Computed values

the reaction Rh(hfac)(CO)2* + O* → Rh(CF3C(O)CC(CF3)O)(CO)2* + OH* on Rh(211) precovered with 5.6 O per nm², 1.78 nm² cell, hfac: hexafluoroacetylacetonate by rev-vdW-DF2 → r(C···H) of the scissile bond in the transition structure 1.44 angstrom, r(H···O) of the newly forming bond in the transition structure 1.27 angstrom, modulus of the imaginary harmonic frequency of the transition structure on a rigid slab 1649 cm⁻¹, net charge on the adsorbate at the saddle point (Bader partitioning) -1.25 e, ΔZPE‡ (forward) -0.22 eV
alpha-Al2O3 (R-3c), Tc on Al's site, charge -1, spin 1/2, about C3 symmetry, nucleus: Al with 6 O at 1.84 to 2.02 Å, 2.76 Å from the atom with the most spin, mean of 3 alike by HSE06 (remark: the isotropic part lacks core polarization) → ²⁷Al Fermi contact coupling A_iso 1.41 MHz, ²⁷Al anisotropic hyperfine constant b (A∥ = a + 2b) 0.68 MHz
bismuth cluster containing 4 atoms, supported on aluminum(111), lowest total energy among the structures sampled, no cluster-surface reaction by r2SCAN+rVV10 (remark: this method missed its lab check) → energy gain per atom on clustering of isolated adatoms (positive if clustering is favorable) -0.12 eV, E_(N−1) + E1 − EN (adsorbed clusters and isolated adatom) -0.14 eV, mean adsorption energy per atom relative to free atoms (positive = exothermic) 2.73 eV, energy cost of dividing into two surface-bound clusters with 2 and 2 atoms -0.11 eV
the gas-phase protolysis B(CH3)(NH2)2 + NH3 → B(NH2)3 + CH4 by transition-state theory with Eckart tunneling on ωB97M-V//ωB97X-D3(BJ) (remark: this method missed its lab check on rates) → log₁₀ reaction probability per collision (100 °C, high-pressure limit) -31.9, log₁₀ reaction probability per collision (200 °C, high-pressure limit) -26.3, log₁₀ reaction probability per collision (300 °C, high-pressure limit) -22.4, log₁₀ reaction probability per collision (400 °C, high-pressure limit) -19.6
amorphous In-Ga-Zn oxide (In:Ga:Zn = 1:2:1), O atom (bonded to 2 Ga and 1 Zn; 2.90 Å from the defect) at an O vacancy holding one H (charge +1; as H on metal; the missing O was bonded to 2 In and 1 Ga; nearest metals Ga at 1.9 Å, In at 2.3 Å, In at 2.3 Å, Zn at 3.0 Å and In at 3.7 Å) by LAK on r2SCAN geometries (remark: such values missed their lab check; a learned potential made the glass) → C_Q (e²qQ/h) of ¹⁷O -4.60 MHz
zircon (O4SiZr), aluminum-hydrogen pair (Al_Si–H_i), charge -1, spin 1/2, about C1 symmetry, nucleus: Si with 4 O at 1.62 to 1.63 Å, 2.98 Å from the atom with the most spin by r2SCAN on HSE06 geometries (remark: this charge is never the stable one; the isotropic part lacks core polarization) → isotropic ²⁹Si hyperfine parameter A_iso -1.25 MHz, anisotropic HF interaction constant b for ²⁹Si (defined by A∥ = a + 2b) -0.37 MHz
TiO2 (amorphous), one triplet O2 molecule, most stable location in one simulation box, center-to-nearest-atom distance in undisturbed glass: 1.81 Å, shortest O···O contact: 2.44 Å by rev-vdW-DF2 on r2SCAN+rVV10 geometries (remark: not checked against measurements; a learned potential made the glass; bonds of the glass change; the search can miss sites where the gas takes an electron or reacts) → ΔE_sol (free gas → dissolved state, negative if exothermic) 0.73 eV
amorphous multicomponent oxide with In, Ga and Zn cations in a mole ratio of 1:1:2, Ga atom (bonded to 4 O; 3.89 Å from the defect) at an O vacancy (charge 0; the missing O was bonded to 1 In and 2 Zn; nearest metals Zn at 1.6 Å, Zn at 1.6 Å, In at 2.1 Å, Zn at 2.8 Å and In at 3.0 Å) by HSE06 on r2SCAN geometries (remark: such values missed their lab check; a learned potential made the glass) → NQCC C_Q for Ga-71 -8.2 MHz
dimerized Ge(100)-(2×1) with one terminal Ge-H bond per dimer atom, etch step (*Ge)GeH3 + *Ge-H → *Ge + *Ge + GeH4(g) (GeH4 leaving, with a neighbour's H; once the site has reacted with 2 H2), in-plane cell area of 1.28 nm² by transition-state theory on RPBE//r2SCAN+rVV10 (remark: r2SCAN+rVV10 missed its lab check on barriers) → log10(k/s⁻¹) for barrier crossing at 25 °C -4.0, log10(k/s⁻¹) for barrier crossing at 250 °C 3.7, log10(k/s⁻¹) for barrier crossing at 600 °C 7.8
β-Si3N4(0001) surface terminated with 6.0 NH2 and 6.0 NH per nm², those unreacted N-H bonds that were held in place (23 per cell) around the step N-H* + SiHCl3 → N-SiHCl2* + HCl, simulation cell of 1.5 nm² by finite-field PBEsol (remark: not checked against measurements; each bond is taken as a local mode) → ΣI_IR of their stretches (before the step, E ∥ surface normal) 214 km/mol
substitutional Si on the site of a threefold Al with three N neighbours, near an interface of Si3N4 on polar Al0.25Ga0.75N, depth 0.7 Å in Al0.25Ga0.75N from interface 1 between metal-polar (0001) Al0.25Ga0.75N and Si3N4 by HSE06 (remark: one site in one model; shallow levels aren't counted; the defect moves or rebonds away from this site) → energetically favoured charge state with EF at the top of the Al0.25Ga0.75N valence band 2 e, charge state with the lowest formation energy for EF at the CBM of Al0.25Ga0.75N 0.00 e
monoclinic HfO2 (#14), lutetium-vacancy pair (Lu_Hf–V_O), O sublattice position coordinated by 3 Hf atoms, mean separation 2.08 Å, total spin magnetization 1 μB (charge state 0), 0 μB (charge state -1) by HISS (remark: such values missed their lab check) → vertical emission energy for radiative electron capture at charge state 0 0.39 eV, E_opt (vertical), electron photoionization to the conduction band from charge -1 2.43 eV
Cu(111) (clean surface), C atom (bonded to 3 H and C; one of 2 alike) of intact adsorbed AlMe2(OiPr), θ = 0.67 nm⁻² by RPBE ΔSCF on r2SCAN+rVV10 geometries (remark: its lab check passed, but had no case like this) → BE(C 1s) relative to the Fermi edge with single-line experimental calibration 284.38 eV
the gas-phase dissociation Co(acac)(C4H6) → Co(acac) + 1,3-C4H6, acac: acetylacetonato, ligand: butadiene by r2SCAN-D4//ωB97X-D3(BJ) (remark: not checked against measurements) → D_0 2.42 eV
HCO_ad on the iridium (211) facet already bearing Cp ligands at a surface density of 1.6 nm⁻², A = 1.82 nm² by rev-vdW-DF2 (remark: this method missed its lab check on clean surfaces; the clean surface's cell may differ in width) → change in E_ads with respect to the pristine surface (positive = less strongly bound) 0.04 eV
Si(111), with one H on each top Si atom, after adsorbing 5.2 H per nm², reaction 1/2 H2(g) → H(surface), 1.15 nm² cell by rev-vdW-DF2//r2SCAN+rVV10 (remark: r2SCAN+rVV10 missed its lab check on metals; a rebuilt layer, which a real surface needn't reach) → mean energy of reaction for raising the coverage from 3.5 per nm² to this value -0.06 eV
stibnite S3Sb2, molybdenum atom occupying an antimony lattice site, substitutional on Wyckoff letter c (multiplicity 4), sulfur coordination number 5, mean neighbour distance 2.70 Å by HSE06 (remark: a charge may not be stable) → ZPL energy for electron capture by the +1 charge state 1.19 eV, relaxation energy for electron capture in charge state +1 0.33 eV, mean phonon energy ħω for electron capture at q = +1 33 meV, Huang–Rhys factor (lower bound) for electron capture in the +1 charge state 10.0, classical electron capture barrier for charge state +1 0.58 eV, luminescence band maximum for radiative capture of an electron by the defect with charge +1 0.87 eV
a Ga vacancy near the interface of pseudomorphic Al0.25Ga0.75N on GaN(0001), 3.5 Å into the Al0.25Ga0.75N from interface 2, the N face, (000-1), of GaN against Al0.25Ga0.75N, at a site bonded to 4 N by HSE06 (remark: one site in one model; this method missed its lab check) → vertical charge transition level above the GaN VBM (charge -2 → -3) 2.84 eV, E_relax after vertical transition (-2 → -3) 0.73 eV, vertical charge transition level above the GaN VBM (charge -3 → -2) 1.54 eV, E_relax after vertical transition (-3 → -2) 0.57 eV, configuration coordinate displacement ΔQ for the -2/-3 transition 1.6 amu^½ Å
P (Cmce), black-phosphorus-type structure, axes a < c < b, in tension along [010], other stresses relaxed by r2SCAN+rVV10 (remark: not checked against measurements; approximate; only a few wavevectors were tested) → critical true stress σc (elastic instability occurs first) 1.73 GPa, nominal tensile strain at the onset of instability 5.9 %
CNb (#225), V_C–F complex, F adjacent to 6 Nb and 12 C, including the cost of creating the C vacancy, relative to gas-phase F2 and pure carbon by r2SCAN+rVV10 on rescaled r2SCAN geometries (remark: not checked against measurements; the defect's cell may have distorted, which slightly raises its energy) → heat of solution without zero-point correction -2.67 eV, E_sol incl. r2SCAN ZPE -2.67 eV
3C-CSi (#216), carbon-carbon pair (C_Si–C_Si), most favourable atomic arrangement for each defect charge by HSE06 (remark: not checked against measurements) → ΔEf (q = +2, EF = E_VBM) at a hydrostatic volume change ΔV/V0 = -1.5% -334 meV, ΔEf (q = +2, EF = E_VBM) at a hydrostatic volume change ΔV/V0 = +1.5% 318 meV, strain-induced change in formation energy of the defect in charge state +2 with the Fermi level at the valence band maximum, most favourable orientation, (001) biaxial strain of -2% -639 meV, strain-induced change in formation energy of the defect in charge state +2 with the Fermi level at the valence band maximum, most favourable orientation, (001) biaxial strain of +2% 748 meV, E_form(ε = -1%) − E_form(ε = 0), uniaxial σ ∥ [110], q = +2, EF = EV, lowest-energy orientation -81 meV, E_form(ε = +1%) − E_form(ε = 0), uniaxial σ ∥ [110], q = +2, EF = EV, lowest-energy orientation 116 meV
monoclinic Ga2O3, calcium-hydrogen pair (Ca_Ga–H_i), charge 0, on the Ga site with 6 O at 1.94 to 2.07 Å, atom: O with 1 H at 1.01 Å, 2 Ga at 1.90 to 2.07 Å and 1 Ca at 2.32 Å, 1.0 Å from the defect by r2SCAN ΔSCF (remark: such values missed their lab check) → O 1s core-level shift relative to the same site in the perfect crystal 1.64 eV, ΔEB(O 1s) relative to the perfect-crystal O site average 1.41 eV, O 1s BE shift due to initial-state effects, relative to the same lattice site in the pristine bulk 1.13 eV, final-state contribution to the O 1s core-level shift relative to the same site in the perfect crystal 0.51 eV
bare Ta(110), reaction Ti(NMe2)3* → Ti(NMe2)2* + NMe2* (further dissociation; following Ti(NMe2)4 → Ti(NMe2)3* + NMe2*; the grafted Ti is bonded to three Ta of the surface), 1.23 nm² cell by r2SCAN+rVV10 (remark: a structure isn't fully relaxed; the starting surface has a lower form) → ΔE_ZPE of activation -0.07 eV, ZPE correction to the reaction energy -0.06 eV
diamond (C), magnesium-tin pair (Mg_C–Sn_C), charge +1, spin 1/2, about Cs symmetry, nucleus: Sn with 6 C at 1.97 to 2.31 Å and 1 Mg at 2.26 Å, part of the defect, 1.99 Å from the atom with the most spin by PBEsol on HSE06 geometries → ∫(ρ↑ − ρ↓) dV over the atom's Voronoi cell 0.022 electrons